{"formula": "the reaction Al(iPr-amd)(CH3)* → Al(iPr-amd)* + CH3* on Al-terminated NiAl(100)", "case": "iPr-amd: N,N'-diisopropylacetamidinate", "xc": "rev-vdW-DF2", "remark": "a much lower path may exist", "Al–C distance in the transition state, breaking bond [Å]": 2.64, "ν‡ (magnitude of the imaginary frequency, fixed slab) [cm⁻¹]": 52, "net Bader charge of the adsorbate at the transition state [e]": -0.58, "ZPE correction to Ea,fwd [eV]": 0.00}
{"formula": "surface reaction Al(CH3)3(a) → Al(CH3)2(a) + CH3(a) on Al-terminated RuAl(100) with Cl preadsorbed at 5.6 atoms nm⁻²", "case": "lateral cell area: 1.07 nm²", "xc": "rev-vdW-DF2", "remark": "the search may have missed a lower arrangement of the layer", "Al–C distance in the transition state, breaking bond [Å]": 3.59, "ν‡ (magnitude of the imaginary frequency, fixed slab) [cm⁻¹]": 45, "net Bader charge of the adsorbate at the transition state [e]": -0.14, "ZPE correction to Ea,fwd [eV]": -0.07}
{"formula": "reaction Al(CH3)3Cl* → Al(CH3)2Cl* + CH3* on Al/Cu-terminated θ-CuAl2(101)", "xc": "rev-vdW-DF2", "Al–C distance in the transition state, breaking bond [Å]": 3.51, "ν‡ (magnitude of the imaginary frequency, fixed slab) [cm⁻¹]": 35, "net Bader charge of the adsorbate at the transition state [e]": -0.74, "ZPE correction to Ea,fwd [eV]": 0.00}